Within r2SCAN with HSE06 band edges, V_{Rb} in BNa₂O₃Rb [Pmmn, orthorhombic] (remark: further charges may be stable) is found to have an unpaired electron count at charge 0 of 1 and an unpaired electron count at charge -1 of 0.00.
The (101̄4) surface of B₂GeMnO₆ [R3̄, rhombohedral] (terminated by O over O and B) was studied in r2SCAN+U, where its magnetic moment within the atomic spheres of the uppermost Mn atoms equals 4.13 μ_B.